{"formula": "BaCaZnAs2", "sg": "Cmc21", "xc": "HISS", "effective mass of electrons [m_0]": 0.30}
{"formula": "InGaSb2O8", "sg": "P-1", "xc": "DFT (LDA)", "effective mass of electrons [m_0]": 0.20}
{"formula": "Ga3Al2N4P", "sg": "Cm", "xc": "hybrid DFT (HSE06)", "effective mass of electrons [m_0]": 0.22}
{"formula": "Na3H2At", "sg": "I4/mmm", "xc": "DFT (r2SCAN)", "effective mass of electrons [m_0]": 0.46}
{"formula": "Cs4Mg2Zn2As3P", "sg": "Fmm2", "xc": "hybrid DFT (HSE06)", "effective mass of electrons [m_0]": 0.19}
{"formula": "AsPTe3", "sg": "Cm", "xc": "r²SCAN+D3(BJ)", "remark": "doubtful: the gap is so narrow that the bands may be inverted", "effective mass of electrons [m_0]": 0.20}
{"formula": "Na3GaP2O8", "sg": "C2/m", "xc": "DFT (PBEsol)", "effective mass of electrons [m_0]": 0.49}
{"formula": "SnGe2SeTe2", "sg": "P3m1", "xc": "DFT (LDA)", "effective mass of electrons [m_0]": 0.17}
{"formula": "CsRb2TcO4", "sg": "I-4", "xc": "DFT (r2SCAN)", "effective mass of electrons [m_0]": 1.62}
{"formula": "Mg3BN3", "sg": "P4/mmm", "xc": "LMBJ", "effective mass of electrons [m_0]": 0.37}
{"formula": "Na7LiTe4", "sg": "P-43m", "xc": "DFT (r2SCAN)", "effective mass of electrons [m_0]": 0.24}
{"formula": "SrPbMgO2ICl", "sg": "Cm", "xc": "DFT (r2SCAN)", "effective mass of electrons [m_0]": 0.66}
{"formula": "LaAlTa2O8", "sg": "P2/m", "xc": "DFT (r2SCAN)", "remark": "doubtful", "effective mass of electrons [m_0]": 1.03}
{"formula": "Ca2HFCl2", "sg": "P-4m2", "xc": "AM05", "effective mass of electrons [m_0]": 0.62}
{"formula": "Cu2GaBTe2Se2", "sg": "C2", "xc": "PBEsol+D3(BJ)", "effective mass of electrons [m_0]": 0.21}
{"formula": "Ag2HgZrTe4", "sg": "I-42m", "xc": "DFT (PBEsol)", "remark": "doubtful: the gap is so narrow that the bands may be inverted", "effective mass of electrons [m_0]": 0.31}
{"formula": "ScAl5N6", "sg": "P31m", "xc": "DFT (PBEsol)", "effective mass of electrons [m_0]": 0.98}
{"formula": "InSbO3", "sg": "R3m", "xc": "LMBJ", "effective mass of electrons [m_0]": 0.62}
{"formula": "Na5BrI4", "sg": "I4/mmm", "xc": "DFT (LDA)", "effective mass of electrons [m_0]": 0.27}
{"formula": "GaAlS3", "sg": "R32", "xc": "DFT (PBEsol)", "effective mass of electrons [m_0]": 0.45}
{"formula": "GaAl4As4Sb", "sg": "I-4m2", "xc": "mBEEF", "effective mass of electrons [m_0]": 0.16}
{"formula": "MgCd4S5", "sg": "I-4", "xc": "DFT (PBEsol)", "effective mass of electrons [m_0]": 0.16}
{"formula": "Ba4SnSiO8", "sg": "Pm", "xc": "optB86b-vdW", "effective mass of electrons [m_0]": 0.55}
{"formula": "Y4C3", "sg": "I-43d", "xc": "DFT (PBEsol)", "effective mass of electrons [m_0]": 0.12}
{"formula": "La2Pb2SO3Cl2", "sg": "Pm", "xc": "r²SCAN+rVV10", "effective mass of electrons [m_0]": 0.79}
{"formula": "Mg6ZnO7", "sg": "I4/mmm", "xc": "DFT (LDA)", "effective mass of electrons [m_0]": 0.41}
{"formula": "Sc5AgS8", "sg": "F-43m", "xc": "DFT (r2SCAN)", "effective mass of electrons [m_0]": 0.67}
{"formula": "CuAlSTe", "sg": "I212121", "xc": "DFT (PBEsol)", "effective mass of electrons [m_0]": 0.18}
{"formula": "MgCdZn4O6", "sg": "Pmm2", "xc": "DFT (r2SCAN)", "effective mass of electrons [m_0]": 0.22}
{"formula": "Sr2TaNbO7", "sg": "Cm", "xc": "DFT (PBEsol)", "remark": "doubtful", "effective mass of electrons [m_0]": 2.14}
{"formula": "Mg2Zn3Se3TeS", "sg": "Cm", "xc": "DFT (r2SCAN)", "effective mass of electrons [m_0]": 0.17}
{"formula": "CdSnO3", "sg": "R3c", "xc": "DFT (PBEsol)", "effective mass of electrons [m_0]": 0.15}